Simulation summary

Compound	Symmetry	Case	Method	Remark	Result
orthorhombic ZnBe<sub>2</sub>S<sub>3</sub>	Fdd2	-	r2SCAN meta-GGA	-	ΔE<sub>f</sub> -1.13 eV atom⁻¹
hexagonal LuBeGe	P-6m2	-	phonons alone in PBEsol, at 300 K	-	electron mean free path λ (300 K) 9.8 nm
Ca3Au4	R-3	-	r2SCAN+rVV10	-	shear modulus μ 19 GPa; Young's modulus E 52 GPa
hexagonal NaLiO<sub>2</sub>	P6<sub>3</sub>/mmc	-	r2SCANh	without LO-TO splitting	highest phonon wavenumber at q = 0 (without LO–TO splitting) 908 cm^-1
hexagonal LiBH<sub>4</sub>	-	-	HSE06 hybrid DFT	-	theoretical min. direct gap 8.49 eV
tetragonal Mn<sub>2</sub>Pd<sub>6</sub>Cu	P4<sub>2</sub>/mnm	-	r2SCAN+rVV10	-	ρ<sub>calc</sub> 10.48 g/cm^3; energy above the lowest-energy combination of other phases 3 meV/atom; cohesive energy of the solid 4.53 eV atom⁻¹; DOS(E<sub>F</sub>) 0.33 per eV per atom
orthorhombic BaNiN	Pnma	-	r2SCAN meta-GGA	-	K<sub>0</sub> 62 GPa
monoclinic RhSnS	P2<sub>1</sub>/c	-	optB88-vdW	-	net spin moment 0.00 Bohr magnetons per atom
Cd3ZnS4	I-42m	temperature: 300	r2SCAN+rVV10	-	lattice thermal conductivity along the most conductive direction at 300 K (BTE, r2SCAN) 8.42 W/mK; average LTC at 300 K excluding isotope scattering, from r2SCAN Boltzmann transport calculations 8.42 W/mK; four-phonon scattering fraction for heat-carrying modes at 300 K from the Boltzmann transport equation with r2SCAN 27.4 %; phonon mean-free-path at a normalised accumulated thermal conductivity of 0.5 at 300 K (Peierls–Boltzmann equation, r²SCAN) 122.4 nm; κ<sub>lat</sub> along the a axis at 300 K from the phonon Boltzmann equation in r2SCAN 8.42 W/mK; BTE-calculated b-direction phonon thermal conductivity κ<sub>ph</sub> at 300 K in r2SCAN 8.42 W/mK
monoclinic La<sub>5</sub>B<sub>2</sub>N<sub>6</sub>(311) slab	C2/m	-	r2SCAN meta-GGA	-	surface energy γ 0.98 J/m2
orthorhombic CaZnSe<sub>2</sub>(010) slab	Pmn2<sub>1</sub>	-	r2SCAN+rVV10	-	ionization potential 3.95 eV
trigonal Co<sub>2</sub>Al<sub>2</sub>Si(01-11) slab	P-3m1	without spin polarization	r2SCAN meta-GGA	-	E<sub>vac</sub> − E<sub>F</sub> 4.58 eV